Q: What does ωB97X-D3(BJ) give for the gas-phase protolysis Ga(C2H5)3 + HCl → Ga(C2H5)2Cl + C2H6?
A: The Ga-Cl distance (new bond in the first product) is 2.17 Å, the Ga-Cl Mayer bond order (new bond in the first product) is 1.03, the Hirshfeld charge on the Ga in the first product is 0.51 e, the H-C distance (new bond in the second product) is 1.10 Å and the H-C Mayer bond order (new bond in the second product) is 0.98.

Task: estimate the PBEsol ΔSCF on r2SCAN+rVV10 geometries result for a C atom (in C6O6W; bonded to O and W; 4.3 Å above the adsorbate-free surface's top heavy atom) of reacted W(CO)6 (inserted into a surface Si-N bond) on amorphous Si3N4 with areal densities of 4.3 × 10¹⁴ NH2/cm² and 4.3 × 10¹⁴ NH/cm² (areal coverage of 0.86 per square nanometer) (remark: its lab check passed, but had no case like this; one small patch, and a learned potential made the glass; the surface is metastable, as it has a lower form; other products may be lower).
Answer: core-level C 1s binding energy (from the vacuum level of the adsorbate-free surface, calibrated to one measured line) 290.00 eV

Q: What does HSE06 on r2SCAN geometries give for an O atom (neighbours Ga at 1.84 Å (which has 4 O), Ga at 1.85 Å (3 O), Zn at 1.93 Å (4 O); 3.35 Å from the defect) at an O vacancy holding one H (charge 0; as H on metal; the missing O was bonded to 2 Ga and 1 Zn; nearest metals Zn at 1.8 Å, Ga at 1.9 Å, Ga at 1.9 Å, Zn at 3.2 Å and In at 3.3 Å) in glassy InGaZnO4 (remark: a learned potential made the glass; it may ionize in a larger cell; this form is never the stable one in HSE06)?
A: The net s spin on the atom (in its PAW sphere) is 0.008 electrons and the net p spin on the atom (in its PAW sphere) is 0.063 electrons.

Q: What does HSE06 ΔSCF on r2SCAN+rVV10 geometries give for an F atom (bonded to 2 Hf of the surface) of reacted WF6 (split into F5OW (with O from the slab, on Hf) and F (on Hf)) on pristine (001) facet of m-HfO2 (areal coverage of 0.95 per square nanometer) (remark: not checked against measurements; the surface is metastable, as it has a lower form; other products may be lower)?
A: The core-level F 1s binding-energy shift (relative to F bonded to W in gaseous WF6) is -2.55 eV.

Task: estimate the HSE06-D3(BJ)//r2SCAN+rVV10 result for the reaction Al(Me2amd)3* → Al vacancy + Al(Me2amd)3(g) (Me2amd = N,N'-dimethylacetamidinate) at a top Al atom (originally bonded to 5 F) on amorphous AlF3 (1.39 nm² cell) (remark: not checked against measurements; a state may be metastable; one site of one small amorphous model).
Answer: desorption energy of the etch product 3.57 eV

Task: estimate the HSE result for interstitial H near the interface of HfO2/SiO2 on Si(110) (2.7 Å into the amorphous SiO2 from interface 3, the second interface of SiO2 with HfO2, bonded to 1 O at charge +1, bonded to 2 Hf at charge -1) (remark: one site in one model; its depth differs with its charge).
Answer: net spin moment (charge state +1) 0.00 μB, length of the H atom's shortest bond, to O (charge state +1) 0.961 Å and intrinsic atomic orbital (IAO) charge of the H atom (charge state +1) 0.40 e

Q: What does PBE0-D3(BJ)//ωB97X-D3(BJ) give for B⁻ formation from gaseous B(NH2) by electron attachment with loss of neutral NH2 (remark: not checked against measurements)?
A: The thermochemical threshold energy at 0 K is 5.08 eV.

Q: What does HSE give for a missing As atom near the interface of Al2O3 on In0.5Ga0.5As(001) terminated by cations (1.9 Å deep in In0.5Ga0.5As from its bottom cation-terminated (001) interface with Al2O3 (interface 2), site with 2 Ga and 2 In nearest neighbors) (remark: one site in one model; one charge is only metastable; includes a wider rearrangement of the stack; this method missed its lab check)?
A: The transition level above valence band of In0.5Ga0.5As (-1/-2) is 1.68 eV, the transition level below conduction band of In0.5Ga0.5As (-1/-2) is -1.16 eV, the transition level above valence band of amorphous Al2O3 (-1/-2) is 3.60 eV and the transition level below conduction band of amorphous Al2O3 (-1/-2) is 1.84 eV.

Q: What does scalar-relativistic ωB97M-V give for an isolated Ge⁰–I⁰ atom pair (lowest state identified, atoms colliding head-on, vs. initial relative kinetic energy) (remark: not checked against measurements)?
A: The distance of closest approach (at 1000 eV) is 0.661 Å and the distance of closest approach (at 3000 eV) is 0.4679 Å.

Task: estimate the harmonic transition-state theory on RPBE//rev-vdW-DF2 result for the elementary step CH2CHCH2* → CH2CHCH* + H* at the Al/Co-terminated (110) surface of CoAl.
Answer: log10 of the forward rate constant in s⁻¹ (200 °C) 6.8, log10 of the forward rate constant in s⁻¹ (300 °C) 7.9, log10 of the forward rate constant in s⁻¹ (400 °C) 8.6 and log10 of the backward rate constant in s⁻¹ (300 °C, per site at unit coverages) 7.0

Q: What does rev-vdW-DF2 give for bond cleavage in CH2* yielding CH* and H* on the Mo/N-terminated (001) facet of β-phase Mo2N (remark: this method missed its lab check)?
A: The activation barrier from the adsorbed reactant is 0.08 eV.

Q: What does HSE06 on r2SCAN+rVV10 geometries give for Yb-doped tetragonal (P42/nmc) Hf0.5Zr0.5O2 with Yb on 6.25% of cation sites and compensating vacancies on 1.56% of O sites (unstressed, disorder represented by a single Hf15Zr15Yb2O63 quasirandom cell) (remark: the same calculation in r2SCAN+rVV10 missed its lab check)?
A: The energy relative to the polar Pca21 phase is 24.6 meV per formula unit.

Q: What does ωB97X-D3(BJ) give for gaseous SiH(CH2)(CH3)2?
A: The dipole moment is 0.62 D.

Q: What does CCSD(T)//ωB97X-D3(BJ) give for the gas-phase DEA channel Re(OH)4 + e⁻ → Re(OH)3 + OH⁻ (remark: not checked against measurements)?
A: The thermochemical threshold energy at 0 K is 1.67 eV.

Q: What does ωB97M-V/SMD//B3LYP-D4 give for Si-N bond breaking by H2O (aqueous, Si3N4 cluster model Si(OH)3-NH2) (associative mechanism in pure water, 3 extra explicit H2O, alternative to the lowest-energy path found) (remark: this method missed its lab check; ωB97M-V's Si-N barriers are far below those from measured etch rates)?
A: The Gibbs energy barrier at 25 °C (largest rise from the reactants or any minimum reached first) is 58.5 kJ/mol.

Task: estimate the optB86b-vdW on r2SCAN geometries result for molybdenum on the cobalt site in cobalt silicide CoSi2 (Fm-3m) (remark: not checked against measurements).
Answer: solution energy (against bulk Mo and bulk Co) 2.73 eV

Q: What does r2SCAN+rVV10 give for wurtzite-structure AlN containing 8.33 at.% magnesium and 8.33 at.% zirconium relative to total cations ((0001) growth plane, +2% biaxial strain, one quasi-random Al40Mg4Zr4N48 simulation cell, free of domain walls) (remark: not checked against measurements)?
A: The piezoelectric constant e33 is 2.44 C/m², the piezoelectric constant e31 is -0.56 C/m², the piezoelectric constant e15 is -0.19 C/m² and the piezoelectric constant e31,f of a clamped film is -1.69 C/m².

Task: estimate the scalar-relativistic r2SCAN result for an isolated Zr⁰–Os⁰ atom pair (most stable electronic state found, E = 0 for the dissociated atoms) (remark: not checked against measurements; r2SCAN's free Zr atom has a configuration that isn't the lowest in CCSD(T); lacks spin-orbit coupling, which matters here).
Answer: interaction energy (1.1 Å apart) 132.3 eV, interaction energy (1.2 Å apart) 77.95 eV, interaction energy (1.3 Å apart) 44.39 eV, interaction energy (1.4 Å apart) 23.55 eV, interaction energy (1.5 Å apart) 10.71 eV and interaction energy (1.6 Å apart) 2.963 eV

Task: estimate the vdW-DF2 result for PhSH adsorbed on W(110), with half a layer of O in threefold hollows (2×1) (0.88 intact molecules per nm²).
Answer: shortest bond from adsorbate S to surface W 2.85 Å

Task: estimate the r²SCAN result for cleavage through a sheet of Rh on Cu sites in the (111) plane of Cu (Fm-3m) (4.52 Rh per nm² or 1 per 4 primitive cells of the plane, neutral cell, cut between atomic planes 2.06 Å apart).
Answer: traction (at a rigid opening of 0.25 Å) 20.2 GPa, traction (at a rigid opening of 0.45 Å) 23.9 GPa, traction (at a rigid opening of 0.65 Å) 22.6 GPa, traction (at a rigid opening of 0.9 Å) 18.6 GPa, traction (at a rigid opening of 1.4 Å) 10.7 GPa and traction (at a rigid opening of 2.2 Å) 3.90 GPa

Q: What does ωB97M-V/SMD//B3LYP-D4 with no outer waters and a literature proton hydration energy give for [Cd(C2H3N3)(H2O)5]²⁺(aq) ⇌ [Cd(C2H2N3)(H2O)5]⁺(aq) + H⁺(aq) (ligand, in any protonation state: 1,2,4-triazole) (remark: this method missed its lab check; the method's mean absolute error on like measurements is 4.1 log units)?
A: The pKa at 25 °C is 5.7 and the standard Gibbs energy of reaction at 25 °C is 32.5 kJ/mol.

Task: estimate the rev-vdW-DF2//r2SCAN+rVV10 result for the reaction C-H* + HfCl4 → C-HfCl3* + HCl (ligand exchange on a hydrogen-ended surface) on diamond(111), with one H on each top C atom (lateral cell area of 0.88 nm²) (remark: not checked against measurements).
Answer: activation barrier (from the adsorbed state) 3.63 eV, transition-state energy (relative to the separated reactants) 3.29 eV, reverse barrier (from the adsorbed products) 1.09 eV and overall barrier (largest rise from any state to a later one, desorption included) 3.63 eV

Task: estimate the B3LYP-D4/C-PCM result for the second transition state in the aqueous cleavage of the Si-Si bond of Si(OH)3-SiH3 (a cluster model of silicon) by HF2⁻ with NH4⁺ (3 further explicit waters, etchant at 1 mol/L, its parts already together, associative path; at this point: Si-Si breaks).
Answer: Si-Si distance (bond to the leaving group) 3.231 Å and magnitude of the imaginary frequency 103 cm-1

Q: What does rev-vdW-DF2 give for the band of the torsion of OH bonded to Si (mixed with the motion of the slab's own bonds; skeletal bend at Si bonded to four O; the lower in wavenumber of 2 such; one mode per cell) at the reacting site after the step O-H* + Hf(NEtMe)4 → O-Hf(NEtMe)3* + HNEtMe on a-SiO2 surface at a coverage of 4.1 OH/nm² (A_cell = 1.5 nm²) (remark: not checked against measurements; one small patch, and a learned potential made the glass; the product may have lower forms; less sure, as it couples to atoms that were held)?
A: The infrared intensity (per cell, field normal to the surface) is 0.0 km/mol.

Task: estimate the optB88-vdW//rev-vdW-DF2 result for *CH2 → *CH + *H on t-WSi2(112) (tetragonal phase, Si-terminated) (remark: not checked against measurements; the surface itself rearranges).
Answer: reaction energy (each species adsorbed separately) -0.37 eV

Q: What does RPBE give for the Ir-rich antiphase domain boundary on (1 0 0), displacement 1/2[1 -1 1], in CsCl-type IrAl (remark: not checked against measurements)?
A: The antiphase boundary energy (at the chemical potential of elemental Al) is 4.006 J/m².

Q: What does HSE give for a Ga atom (bonded to 1 O at 1.84 Å and 3 N at 1.93 to 1.95 Å; 1.1 Å into the Al0.25Ga0.75N from the interface at the Ga face (0001) of Al0.25Ga0.75N) in a stack of Al2O3 on Al0.25Ga0.75N(0001) (remark: one small model of the interface; the glass has partly ordered)?
A: The intrinsic-atomic-orbital (IAO) charge of Ga (ground state) is 0.91 e.

Q: What does scalar-relativistic r2SCAN give for an isolated pair of neutral Mg and Xe atoms (lowest electronic state found, the interaction energy over the bare nuclei's repulsion) (remark: not checked against measurements)?
A: The screening function (1.8 Å apart) is 0.00184, the screening function (2 Å apart) is 0.00113, the screening function (2.2 Å apart) is 0.000708, the screening function (2.4 Å apart) is 0.000458, the screening function (2.6 Å apart) is 0.000304 and the screening function (2.8 Å apart) is 0.000205.

Q: What does optB88-vdW//rev-vdW-DF2 give for surface decomposition of HCN* to CN* + H* on the Si termination of Mo3Si(110) (remark: not checked against measurements)?
A: The reaction energy (each species adsorbed separately) is 0.78 eV.

Q: What does PBE0-D3(BJ)//ωB97X-D3(BJ) give for the vapor-phase elimination of atomic Br from SnF2Br to give SnF2 (remark: not checked against measurements)?
A: The bond dissociation energy at 0 K is 1.19 eV.

Q: What does LAK give for Ni3Sn-type MoRh3 (structure optimized with r2SCAN)?
A: The mean Fermi velocity is 4.35 ×10⁵ m/s.

Q: What does ωB97M-V/SMD//B3LYP-D4 with no outer waters give for the aqueous [Pd(C2H3N3)(H2O)3]²⁺ ion (square planar, singlet, ligand bound by 1 ring N, protonated at ring N; ligand, in any protonation state: 1,2,4-triazole)?
A: The HOMO energy is -10.743 eV, the LUMO energy (may be a diffuse state) is -0.774 eV, the continuum solvation energy is -852.7 kJ/mol and the dipole moment (about the center of mass) is 5.15 D.